First-principles data

[ωB97M-V//r2SCAN+rVV10] clean (2×4)-reconstructed (001) surface of GaP with mixed dimers, neutral Al atom on Ga's site, lateral cell area of 2.36 nm² (remark: r2SCAN+rVV10 missed its lab check): E_seg(6→surface), negative = favourable = 0.53 eV, segregation energy from the sixth atomic layer to the second atomic layer (a fourfold site next to one cation) (negative if favourable) = 0.07 eV, segregation energy from the sixth atomic layer to the second atomic layer (a fourfold site next to two cations) (negative if favourable) = 0.42 eV, segregation energy from the sixth atomic layer to the second atomic layer (a threefold site next to one cation) (negative if favourable) = 0.45 eV, E_seg(6→4), negative = favourable = -0.07 eV
[HSE06-D3(BJ)//r2SCAN+rVV10] GaP(110) surface without adsorbates, neutral Mg atom on Ga's site, lateral cell area of 1.25 nm² (remark: r2SCAN+rVV10 missed its lab check; its electronic state is in doubt): E_seg(6→surface), negative = favourable = -0.64 eV, E_seg(6→2), negative = favourable = -0.21 eV, E_seg(6→3), negative = favourable = -0.08 eV, E_seg(6→4), negative = favourable = -0.03 eV
[rev-vdW-DF2//r2SCAN+rVV10] GaSb(110) surface without adsorbates, neutral C atom on Sb's site, lateral cell area of 1.58 nm² (remark: r2SCAN+rVV10 missed its lab check): E_seg(6→surface), negative = favourable = 0.44 eV, E_seg(6→2), negative = favourable = -0.21 eV, E_seg(6→3), negative = favourable = 0.10 eV, E_seg(6→4), negative = favourable = -0.05 eV
[RPBE//r2SCAN+rVV10] clean InAs(110), neutral O atom on As's site, 1.57 nm² cell (remark: r2SCAN+rVV10 missed its lab check): E_seg(6→surface), negative = favourable = -0.51 eV, E_seg(6→2), negative = favourable = -0.19 eV, E_seg(6→3), negative = favourable = 0.09 eV, E_seg(6→4), negative = favourable = -0.04 eV